DFT results

We ran transition-state theory on r2SCAN+rVV10 (no better than guessing on published processes) on the initial uptake of bis(ethylcyclopentadienyl)ruthenium after the inhibitor pyridine (100 Pa; a layer with a one-molecule gap in each cell wherever it stays) on bare Mo(110) versus methylated amorphous SiO2 (a model of SiOCH), with 2.8 Si-CH3 and 1.4 OH per nm² (precursor at 10 Pa) (remark: this method missed its lab check on sticking probabilities; first steps on ideal surfaces, not a film's selectivity; one patch of a glass that a learned potential made; the limits are for a further step that takes 1 s or no time; the slab may have a lower form; this approach missed its lab check on selectivity; uptake on Mo(110) may be too high; uptake on SiOCH may be too high) and found that its lower limit of log10 of the uptake-rate ratio Mo(110)/SiOCH at 150 °C is 12.7 and its upper limit of the common logarithm of the uptake rate on Mo(110) divided by that on SiOCH, 150 °C is 16.7.